Calculated properties

S2Se4Zr3 (P-3m1, no. 164), in the Sn3S2Se4 lattice / rev-vdW-DF2 / effective mass of electrons 0.56 m_e
intermetallic AgIn (P4/mmm, no. 123) / PBE (remark: without LO-TO splitting) / highest phonon wavenumber at q = 0 (without LO–TO splitting) 123 cm-1
AlB3N4 (Imm2, no. 44) / GFN1-xTB (tight binding) (remark: doubtful: it relaxed to a cell whose proportions differ from the given one's by over 8%) / atomic volume 12 Å3/atom
FeGeSi (Ima2, no. 46), shear strain of +5.4% between the [001] and [100] directions / PET-OMat-S (machine-learned potential) / strain-induced change in total energy 7.165 meV/atom / shear stress 3.138 GPa
ilmenite-type ZnGeO3 (R-3), at 4.5 GPa / rigid-ion Morse (force field) / atomic volume 10 Å3/atom
lead titanium tin oxide (Pb2TiSnO6) (P4/mmm, no. 123), in the Ba2TiSnO6 lattice / LAK / calculated energy band gap 2.6 eV
intermetallic Ru3Ni (Cmc2_1, no. 36), -3% uniaxial strain parallel to [001] / PET-OMat-S (machine-learned potential) / atomic volume 13 Å3/atom
Al3B3N5P (P3m1), at 2 GPa / PBE+D3(BJ) / calculated energy band gap 0.0 eV